manganese rhodium selenide Mn3RhSe6 [R3, No. 146] by r2SCAN meta-GGA => ρλ figure of merit along the worst transport axis 61.2 ×10⁻¹⁶ Ω m², spin polarization of the current 100 %
PdN4H12I8 [P21/m, No. 11] by r2SCAN+rVV10 => average volume per atom 20 Å³ per atom